Calculated properties

[PBEsol] alpha-cobalt, substitutional Ru (remark: the same calculation in RPBE missed its lab check): defect relaxation volume = 3.2 Å³, rate of change of formation energy with (001) in-plane biaxial tensile strain = -82 meV/%, formation energy change per unit tensile strain under [100] uniaxial stress = -24 meV/%